With r2SCAN+rVV10, we obtain for a film of cubic LaNi2(110) on zinc-blende AlSb(110) (remark: this method failed a lab check: work of separation) an interface separation energy of 2.15 J m⁻².
Calculations on a film of cubic Na2Se(111) on monoclinic As2Se3(010) with r2SCAN+rVV10 yield an interface separation energy of 0.350 J m⁻², a shortest interatomic distance across the interface of 2.90 angstrom and an interfacial dipole of -0.782 eV.
With r2SCAN with HSE06 band edges, we obtain for a Mg3Au/a-Al2O3 stack (remark: a learned potential made the glass; doubtful) a Schottky barrier to the valence band of 4.93 eV.
Calculations on I4/mmm In(110) on Fm-3m NaI(100) with r2SCAN+rVV10 yield a shortest interatomic distance across the interface of 3.53 angstrom and an interfacial dipole of 0.307 eV.
With r2SCAN+rVV10 with HSE06 band edges, we obtain for F-43m GaP(110) on Ia-3 Y2O3(110) a valence band offset Ev(GaP) − Ev(Y2O3) of 3.05 eV and a conduction band offset Ec(GaP) − Ec(Y2O3) of -0.417 eV.
With r2SCAN+rVV10 with HSE06 band edges, we obtain for cubic YB12(100)/cubic C(100) (remark: this method failed a lab check: a barrier's change between two metals on one substrate) a Schottky barrier to the conduction band of 4.44 eV and a Schottky barrier to the valence band of 0.866 eV.
Calculations on a film of monoclinic Ga2O3(100) on mullite-type Bi2Al4O9(010) with r2SCAN+rVV10 yield an interface separation energy of 0.377 J m⁻², a shortest interatomic distance across the interface of 2.07 angstrom and an interfacial dipole of 0.941 eV.
With r2SCAN+rVV10, we obtain for Fm-3m Au(111) on F-43m BAs(111)A, fit 3 (remark: this method failed a lab check: work of separation) an interface separation energy of 1.86 J m⁻².
With r2SCAN+rVV10 with HSE06 band edges, we obtain for MoO3/PbI2 bilayer (remark: unreliable, as it has next to no gap) a conduction band offset Ec(MoO3) − Ec(PbI2) of -1.87 eV.
Calculations on a film of tetragonal Zr2Si(101) on TiO2(110) [P4_2/mnm] with r2SCAN+rVV10 yield a shortest interatomic distance across the interface of 1.73 angstrom and an interfacial dipole of -1.71 eV.
With r2SCAN+rVV10 with HSE06 band edges, we obtain for fcc Au(111)/cubic Cs2TeCl6(111) (remark: this method failed a lab check: a barrier's change between two metals on one substrate) a Schottky barrier to the conduction band of 1.39 eV and a Schottky barrier to the valence band of 1.80 eV.
Calculations on DyFeRuSiC (Amm2) with r2SCAN meta-GGA (remark: 4f moments left out) yield a highest magnetic moment on any atom of 1.97 μ_B, a μ_0M_s of 0.00 T, an absolute DOS spin polarization at EF of 0.00 % and an energy of the lowest non-ferromagnetic order relative to the ferromagnetic state of -27 meV per magnetic atom.
Calculations on F-43m ZnS(110) on Fm-3m BaO(100) with r2SCAN+rVV10 with HSE06 band edges yield a valence band offset Ev(ZnS) − Ev(BaO) of -0.747 eV and a conduction band offset Ec(ZnS) − Ec(BaO) of -0.570 eV.
With r2SCAN+rVV10 with HSE06 band edges, we obtain for the α-BiTaO4(010)/orthorhombic Ca2SnO4(010) interface a valence band offset Ev(BiTaO4) − Ev(Ca2SnO4) of 0.254 eV and a conduction band offset Ec(BiTaO4) − Ec(Ca2SnO4) of -0.00712 eV.
With r2SCAN+rVV10, we obtain for a film of orthorhombic PbO(100) on hexagonal WS2(0001) an interface separation energy of 0.342 J m⁻², a shortest interatomic distance across the interface of 3.57 angstrom and an interfacial dipole of -0.230 eV.
With r2SCAN+rVV10 with HSE06 band edges, we obtain for the tetragonal LaOBr(001)/orthorhombic PbZrO3(001) interface a valence band offset Ev(LaOBr) − Ev(PbZrO3) of -2.49 eV and a conduction band offset Ec(LaOBr) − Ec(PbZrO3) of -1.00 eV.
Calculations on lanthanum zirconium copper oxide (La2Zr2Cu2O) (I4/mmm, no. 139) with r2SCAN meta-GGA yield a net spin moment of 0.00 Bohr magnetons per atom.
With r2SCAN+rVV10, we obtain for a film of tetragonal MgF2(110) on orthorhombic TcP3(100) an interface separation energy of 0.219 J m⁻², a shortest interatomic distance across the interface of 2.44 angstrom and an interfacial dipole of -0.0746 eV.
Measurements on the interface of GaN with TiO2 find a valence band offset of 0.09 eV (GaN's edge is the higher, oxidised Ti film, XPS) and a conduction band offset of 0.34 eV (GaN's edge is the higher, oxidised Ti film, XPS). Calculations on the hexagonal GaN(11-20)/TiO2(101) [I4_1/amd] interface, lattice match 2 with r2SCAN+rVV10 with HSE06 band edges yield a valence band offset Ev(GaN) − Ev(TiO2) of 2.08 eV and a conduction band offset Ec(GaN) − Ec(TiO2) of 1.68 eV.
Calculations on hexagonal Ti(0001)/cubic SrS(100), lattice match 2 with r2SCAN+rVV10 with HSE06 band edges (remark: this method failed a lab check: a barrier's change between two metals on one substrate) yield a Schottky barrier to the conduction band of 0.0587 eV and a Schottky barrier to the valence band of 3.36 eV.
With r2SCAN meta-GGA, we obtain for PaNi2OsBe2 (Cmmm) a density of 12.10 g/cc, an energy above the convex hull of competing phases of 29 meV/atom, a cohesive energy Ec of 5.68 eV per atom and a DOS(EF) of 0.48 per eV per atom.
With r2SCAN+rVV10, we obtain for a film of cubic TbHg(100) on orthorhombic NiSi(001) an interface separation energy of 3.51 J m⁻², a shortest interatomic distance across the interface of 2.68 angstrom and a V_CPD of -1.48 eV.
Calculations on ScHTe (P6_3/mmc, no. 194) with r2SCAN meta-GGA yield a compression modulus of 79 GPa.
Calculations on the rock-salt LiI(110)/cubic InP(110) interface, lattice match 2 with r2SCAN+rVV10 with HSE06 band edges yield a valence band offset Ev(LiI) − Ev(InP) of -1.04 eV and a conduction band offset Ec(LiI) − Ec(InP) of 2.54 eV.